DFT results

Q: What does MACE-MPA-0 (machine-learned potential) give for VMnGa intermetallic (space group I4mm, #107)?
A: The E_form is -0.3 eV atom⁻¹.

Q: What does PET-OMAD-S (machine-learned potential) give for Ti2HfCN2 (space group Imm2)?
A: The E_form is -1.6 eV atom⁻¹.

Task: estimate the r²SCAN result for LiCo2GaSe4 (space group I-42m).
Answer: E_form -0.7 eV atom⁻¹

Q: What does LDA give for Zr6CuSn intermetallic (space group Pm-3, #200)?
A: The E_form is -0.2 eV atom⁻¹.

Q: What does GGA-PBEsol give for CaAs2O6 (space group P-31m, #162)?
A: The E_form is -1.9 eV atom⁻¹.

Task: estimate the r²SCAN+SOC result for Ga5N3As2 (space group R3m, #160) (remark: doubtful: it includes the strain energy of another functional's geometry).
Answer: E_form -0.2 eV atom⁻¹

Task: estimate the MACE-MPA-0 (machine-learned potential) result for Zr2CN4 (space group P-3m1, #164).
Answer: E_form -1.1 eV atom⁻¹

Q: What does LDA give for zirconium tin oxide (Zr3SnO8) (space group P-43m, #215)?
A: The E_form is -3.4 eV atom⁻¹.

Q: What does GGA-PBEsol give for Nb2CrCu intermetallic (space group Fm-3m, #225)?
A: The E_form is 0.2 eV atom⁻¹.

Q: What does PET-OMAD-S (machine-learned potential) give for SrCa2Al (space group P4mm)?
A: The E_form is -0.1 eV atom⁻¹.

Q: What does RPA@r²SCAN give for CsKH2 (space group R3m)?
A: The E_form is -0.3 eV atom⁻¹.

Task: estimate the WC result for cadmium zinc selenide (CdZn6Se7) (space group R3m, #160) (remark: doubtful: it includes the strain energy of another functional's geometry).
Answer: E_form -0.6 eV atom⁻¹

Q: What does mBEEF give for NbPt2Ag intermetallic (space group P4/mmm, #123)?
A: The E_form is -0.4 eV atom⁻¹.

Task: estimate the mBEEF result for magnesium scandium nitride (Mg2Sc6N) (space group Fm-3m, #225).
Answer: E_form -0.5 eV atom⁻¹

Task: estimate the HSE result for MoWS6 (space group P4/n).
Answer: E_form -0.4 eV atom⁻¹

Q: What does GGA-PBEsol give for RbK4AuBi2 intermetallic (space group R-3m, #166)?
A: The E_form is -0.4 eV atom⁻¹.

Q: What does LDA give for magnesium tin antimonide (MgSn2Sb2) (space group Cmc21, #36) (remark: doubtful: it includes the strain energy of another functional's geometry)?
A: The E_form is -0.1 eV atom⁻¹.

Q: What does GGA-PBEsol give for Al3SbS4Se2 (space group Cm)?
A: The E_form is -0.8 eV atom⁻¹.

Task: estimate the HSE result for lead aluminum tantalum oxide (Pb2AlTaO6) (space group Pmm2, #25).
Answer: E_form -2.3 eV atom⁻¹

Task: estimate the GGA-PBEsol result for K2RbNaOI2 (space group I4mm, #107).
Answer: E_form -1.4 eV atom⁻¹

Q: What does GGA-PBEsol give for Ni5Cu intermetallic (space group P4/mmm, #123)?
A: The E_form is 0.0 eV atom⁻¹.

Task: estimate the HSE result for SnMg4S4Te (space group R3m, #160).
Answer: E_form -1.2 eV atom⁻¹

Task: estimate the LDA result for CaBiO2Cl (space group P21/m).
Answer: E_form -2.2 eV atom⁻¹

Q: What does r²SCAN+SOC give for Sc4Au3In (space group R-3m)?
A: The E_form is -0.8 eV atom⁻¹.